Simulation summary

tetragonal Y$_{2}$AuPd$_{3}$ (P4mm) by TM (remark: doubtful) => density of states within about 0.2 eV of the Fermi energy 0.443 states/eV per atom